| formula | space group | system | method | result |
|---|---|---|---|---|
| Mo5 Ta1 | Cmmm, orthorhombic | - | rVV10 | density of states within about 0.2 eV of the Fermi level 0.508 states/eV per atom |
| Cu1 Ga1 Y2 | Fm-3m, cubic | - | r2SCAN | density of states within about 0.2 eV of the Fermi level 0.617 states/eV per atom; mean Fermi velocity 3.231 10⁵ m/s; shear modulus (Hill average) 39.72 GPa; Young's modulus (Hill average) 101.0 GPa; elastic constant C11 117.9 GPa; elastic constant C12 51.47 GPa |
| F1 N2 Sr2 | C2/c, monoclinic | - | r2SCAN | density of states within about 0.2 eV of the Fermi level 0.310 states/eV per atom |
| CrB-type YSi | - | - | r2SCAN | density of states within about 0.2 eV of the Fermi level 0.480 states/eV per atom; mean Fermi velocity 4.745 10⁵ m/s |
| C1 N3 Ru1 Ti3 | Pmm2, orthorhombic | - | LDA | density of states within about 0.2 eV of the Fermi level 0.326 states/eV per atom |
| Ca2CdNSb | P4/mmm | on the lattice of Ca2ZnNSb | optB86b-vdW | density of states within about 0.2 eV of the Fermi level 0.058 states/eV per atom |
| Y2Rh4AlGa3 | Amm2 | - | HSE06 | density of states within about 0.2 eV of the Fermi level 0.397 states/eV per atom |
| YZrAs | P4/nmm | - | optB86b-vdW | density of states within about 0.2 eV of the Fermi level 0.892 states/eV per atom |